Calculated properties

The recoil ejection of N from the surface of initially bare Mo(110), then modified (added N: 10.7 per nm²) (kick along the outward normal to the N atom, which has 3 N-Mo bonds to the surface and lies 0.33 Å below the highest atom, 0.84 nm² cell at 0 K) was studied in r2SCAN molecular dynamics (remark: not checked against measurements), where its estimated asymptotic outward kinetic energy of N for an initial recoil energy of 10.2 eV equals 0.56 eV. Within ωB97M-V/C-PCM//B3LYP-D4, the Si(OSiH3)2(SiH3)-H + H2O2 + HF reaction in water oxidizing the Si-H bond (cluster model of silicon's native oxide) (+3 explicit H2O, [etchant] = 1 mol/L, preassociated, alternative to the lowest path, single-step oxidation) (remark: this method missed its lab check; probably too high, as this functional overestimates saddles with a long O-O bond) is found to have a Δ‡G at 25 °C (greatest increase from the reactants or any preceding local minimum) of 156.0 kJ/mol. The reaction GeCl3* + H* → GeCl2* + HCl(g) (elimination from an adsorbed fragment; the group's Cl leaves with the other site's H) at the two atoms of one dimer (Si-GeCl3 and Si-H) on otherwise hydrogen-covered, 2×1-reconstructed (001) surface of silicon (in-plane supercell area of 2.36 nm²) was studied in transition-state theory on r2SCAN+rVV10 (remark: not checked against measurements; the products lie above the transition state; the saddle may be that of another motion), where its log₁₀[k(400 °C)/s⁻¹] for the barrier-crossing step equals -6.8, its log₁₀[k(600 °C)/s⁻¹] for the barrier-crossing step equals -2.0, its log₁₀[k(800 °C)/s⁻¹] for the barrier-crossing step equals 1.1 and its log₁₀[k(1000 °C)/s⁻¹] for the barrier-crossing step equals 3.2. Within HISS, the phosphorus–phosphorus complex (P_Si–P_Si) in beta-Si3N4 (total magnetization (μB): 1 for q = +1, 0 for q = 0, metastable minimum for q = +1) (remark: it has rearranged away from the named sites; one charge is never the lowest (negative U); such barriers missed their lab check, and real ones can be far lower) is found to have a Marcus-theory energy barrier to electron capture, initial charge +1 of 1.32 eV and a nonradiative hole capture barrier in the Marcus approximation, charge state 0 before capture of 0.10 eV. Interstitial Mo in wurtzite BeO (space group P63mc) (in the lowest form on its migration path) was studied in DFT-r2SCAN (remark: the supercell may bias an open shell's anisotropy; not checked against measurements), where its lowest principal elastic dipole moment at charge +2 and E_F = E_v (positive sign: defect expands the lattice) equals 22.6 eV, its intermediate principal value of the elastic dipole tensor (positive = expansive) for charge state +2, Fermi level at the VBM equals 25.0 eV and its highest principal component of the elastic dipole tensor, P_max (charge state +2, Fermi level at the valence band maximum, positive for expansion of the host) equals 53.7 eV. Within rev-vdW-DF2 on r2SCAN+rVV10 geometries, the reaction Si-H + H2S → Si-SH + H2 of one molecule with one Si-H bond in a-Si:H with 10 at.% H (H12Si108 model) (single bond picked as typical, 1.49 Å, attacked Si with H/Si neighbour counts 1/3, leaving H with 1 Si neighbours) (remark: barely checked against measurements; a learned potential made the glass; other bonds change too; some cells of the glass have a lower form; probably about 0.2 eV too low, to judge by coupled cluster on molecules) is found to have a barrier height ΔE‡ relative to the infinitely separated molecule and glass of 1.74 eV. Within DFT-r2SCAN, silver diffusion via vacancies in cubic Au (space group Fm-3m) (replacing gold, with a gold-site vacancy as its partner) is found to have a silver Bader net charge in the minimum-energy state of 0.31 e, a magnetic moment of Ag in the lowest-energy state of 0 μ_B, a ΔV_rel (ground state) of -7.0 Å³ and a d_min(Ag-Au) in the lowest-energy configuration of 2.90 Å. cyclo[CH(SiH)CHCHCHCH]* → Cp(ads) + SiH* on the Si/Ti-terminated (0001) surface of Ti5Si3 was studied in harmonic transition-state theory on optB88-vdW//rev-vdW-DF2 (remark: the same calculation in rev-vdW-DF2 missed its lab check on barriers; the program warned about an electronic state), where its lg(k_fwd/s⁻¹) at 200 °C equals 11.3, its lg(k_fwd/s⁻¹) at 300 °C equals 11.7, its lg(k_fwd/s⁻¹) at 400 °C equals 12.0 and its log10 of the reverse reaction rate per site in s⁻¹ at unit coverages and 300 °C equals 1.1. The band of the antisymmetric La-O stretch of O bonded to three La and Mo (mixed with the bend of OH bonded to three La; skeletal bend at Mo bonded to Cl and four O; one mode per cell) at the reacting site after the step O-H* + MoO2Cl2 → O-MoO2Cl* + HCl on hydroxylated hexagonal La2O3(0001) with 10.0 × 10¹⁴ OH per cm² (in-plane cell area of 1.2 nm²) was studied in rev-vdW-DF2 (remark: one of several forms of this termination; the product may have lower forms), where its average length of the stretching bonds equals 2.574 Å. the second transition state in the aqueous cleavage of the Nb-N bond of NbO(OH)2-NHNbO(OH)2 (a cluster model of the oxidised surface of a nitride of Nb) by HF with H3O⁺ (3 further explicit waters, etchant at 1 mol/L, its parts already together, a path on which the metal first binds the new group; at this point: Nb-N breaks) was studied in B3LYP-D4/C-PCM, where its magnitude of the imaginary wavenumber equals 60 cm-1. The phosphorus interstitial in stibnite Sb2S3 was studied in G₀W₀@r2SCAN + r2SCAN+rVV10 relaxation energies (remark: a lower state may be missing; not converged with the cell's size; not checked against measurements), where its E(+/−) - E_VBM equals 1.08 eV. Within r2SCAN+rVV10, one Ta atom on substrate-free monolayer 1H-MoSe2 with a Mo-centred vacancy including three of its first-shell Se atoms (cut from the top face) (at its energetically most favourable site) is found to have an out-of-plane position relative to the sheet center plane of -0.11 Å, a Ta Bader charge of 1.43 e, a Hirshfeld-partitioned spin magnetization on Ta of 0.11 μ_B, a net spin magnetization of 1 μ_B, a distance of closest approach between Ta and Se atoms of 2.47 Å and a distance of closest approach between Ta and Mo atoms of 3.12 Å. The scandium–tungsten complex (Sc_Hf–W_Hf) in monoclinic HfO2 (space group P2_1/c) (charge +2, spin 1/2, about C1 symmetry, nucleus: W with 7 O at 1.85 to 2.25 Å, part of the defect, 3.66 Å from the atom with the most spin) was studied in DFT-HSE06, where its spin density integrated over the atom's Voronoi cell equals -0.003 electrons, its s contribution to the site's PAW-sphere spin magnetisation equals -0.001 electrons and its atomic d spin population ρ_d (PAW sphere) equals -0.003 electrons. Within r2SCAN+rVV10, the band of the symmetric Cu-O stretch of O bonded to three Cu and Ru (2 modes per cell) at the reacting site after the step RuO4 → RuO3* + O* on adsorbate-free Cu(111) (in-plane cell area of 0.9 nm²) (remark: the product may have lower forms) is found to have an average length of the stretching bonds of 2.006 Å and a bond-projected interatomic force constant in Cartesian coordinates of 4.2 eV/Å². the aqueous cleavage of the Si-Si bond of SiH(OH)-SiH2 in the ring SiH(OH)(SiH2)5 (a cluster model of amorphous silicon) by F⁻ (3 further explicit waters, etchant at 1 mol/L, associative path) was studied in ωB97M-V/C-PCM//B3LYP-D4 (remark: this method missed its lab check), where its reactant-complex free energy at 25 °C, referenced to the free reactants equals 20.4 kJ/mol, its ΔG_TS1 relative to the sum of the isolated reactants (Si–F bond making, T = 25 °C) equals 37.9 kJ/mol, its ΔG of the first intermediate (adduct) vs. separated reactants at 25 °C equals 26.6 kJ/mol, its ΔG(IM2) relative to isolated reactants (bond cleaved, new group on central atom, T = 25 °C) equals 31.0 kJ/mol, its free energy of the H-transfer transition state TS3 relative to the isolated reactants at 25 °C equals 34.2 kJ/mol and its G_rel of the product complex (25 °C, reference: infinitely separated reactants) equals -58.1 kJ/mol. The nickel interstitial in β-Ga2O3 (defect conc. 1E20/cm3, q = +2, 2 unpaired e⁻, directional avg., excl. free-carrier scattering) was studied in PBEsol (partly with r2SCAN force constants) + T-matrix and Boltzmann transport (remark: the same calculation in r2SCAN missed its lab check on dopants that give free carriers; the defect's scattering is probably a little low; leaves out scattering by the defect's spin or reorientation), where its κ_L at 200 K equals 18.9 W m⁻¹ K⁻¹, its κ_L at 400 K equals 9.85 W m⁻¹ K⁻¹ and its κ_L at 600 K equals 6.82 W m⁻¹ K⁻¹. Within HSE06 on r2SCAN geometries, an O atom (bonded to 4 In; 2.99 Å from the defect) at an O vacancy holding two H (charge 0; as two H on metals; the missing O was bonded to 3 In; nearest metals In at 2.0 Å, In at 2.3 Å, In at 2.5 Å, Zn at 2.9 Å and In at 3.4 Å) in In-Zn-O in the amorphous phase (In:Zn at. ratio 5:1) (remark: such values missed their lab check; a learned potential made the glass) is found to have a C_Q(¹⁷O) of 1.85 MHz. O-doped InAlP2 (P4̅m2), 6.25% O_P, 1.4×10²¹ cm⁻³ (atomically ordered alloy, neutral dopants on a regular lattice, r2SCAN cell of the dopant-free crystal, SOC off) was studied in LAK on r2SCAN geometries (remark: not checked against measurements), where its theoretical second-lowest majority-spin impurity band in the forbidden gap, mean energy relative to the valence band edge equals 2.27 eV, its theoretical onset of the second-lowest majority-spin impurity band in the band gap above the VBM equals 2.16 eV, its theoretical E_top of the second-lowest majority-spin gap impurity band, referenced to E_V equals 2.45 eV, its filling of the second-lowest spin-majority impurity band within the gap equals 0.0 %, its O site projection of the second-lowest spin-majority in-gap defect band equals 4 % and its fraction of the second-lowest majority-spin in-gap impurity band localized on the neighbors of O equals 53 %. Within HISS, an interstitial C atom close to the interface between SiO2 and 4H-SiC(11-20) (d = 0.7 Å into a-SiO2 (interface 2), coordination 1 C + 1 O for charge +2 and 1 O + 2 Si for charge -2) (remark: one site in one model; includes a wider rearrangement of the stack; the same calculation in HSE06 missed its lab check) is found to have an effective Hubbard correlation energy U of the defect at charge +1 of -1.51 eV and an effective Hubbard correlation energy U of the defect at charge 0 of 2.89 eV. The carbon–magnesium complex (C_B–Mg_B) in c-BN (charge +1, spin 1/2, about Cs symmetry, nucleus: N with 3 B at 1.52 to 1.53 Å and 1 Mg at 1.85 Å, with the most spin) was studied in DFT-HSE06, where its ¹⁴N A-tensor eigenvalue of smallest magnitude equals -1.16 MHz, its ¹⁴N principal hyperfine coupling constant (middle by magnitude) equals -1.19 MHz, its principal ¹⁴N hyperfine coupling constant of largest magnitude equals 73.8 MHz and its part of the ¹⁴N hyperfine constant a_iso due to core-electron spin polarization equals -24.9 MHz. The reaction Cr* + 3 F* + 2 CH4(g) → Cr vacancy + CrF(CH3)2(g) + 2 HF(g) at a top Cr atom (originally bonded to 5 F) on 5-fold site on the CrF3(01-12) surface (surface area of 1.27 nm² per cell) was studied in HSE06-D3(BJ)//r2SCAN+rVV10 (remark: r2SCAN+rVV10 missed its lab check on which materials etch; includes a rearrangement of the surface), where its overall reaction energy per removed atom equals 8.89 eV. Within RPBE//rev-vdW-DF2, H2O adsorbed on a (211) iridium surface already carrying 1.6 ethylcyclopentadienyl ligands per square nanometer (in-plane cell area 1.82 nm²) (remark: the same calculation in rev-vdW-DF2 missed its lab check on clean surfaces) is found to have an E_ads (negative if bound) of -0.16 eV. Within DFT-HSE06, interstitial O near the interface of orthorhombic HfO2(100) on amorphous SiO2 (0.1 Å into the orthorhombic HfO2 from interface 1, bonded to 4 Hf at charge +1, bonded to 3 Hf at charge -2) (remark: one site in one model; the defect moves or rebonds away from this site) is found to have a M_tot (spin) for charge state 0 of 0.00 μ_B, a d_min of the O atom (bond to Hf, q = 0) of 2.126 Å and a q_IAO(O), charge state 0 of -0.81 e. Within ωB97M-V//ωB97X-D3(BJ), the gas-phase protonolysis Al(CH3CH(CH3)O)(CH3)Cl + HCl → Al(CH3CH(CH3)O)Cl2 + CH4 is found to have a κ_Eckart (highest TS, 100 °C) of 1.5, a κ_Eckart (highest TS, 200 °C) of 1.3, a κ_Eckart (highest TS, 300 °C) of 1.2 and a κ_Eckart (highest TS, 400 °C) of 1.1.